PBE0-D3(BJ)//ωB97X-D3(BJ) gives the gas-phase dissociative electron attachment e⁻ + AuMe(PMe3) → AuMe⁻ + PMe3 (remark: not checked against measurements) a thermodynamic threshold (T = 0 K) of 1.45 eV.
ωB97M-V//ωB97X-D3(BJ) gives Al(OSiH3)(g) + e⁻ → Al(g) + SiH3O⁻(g) (remark: not checked against measurements) a thermodynamic threshold (T = 0 K) of 2.80 eV.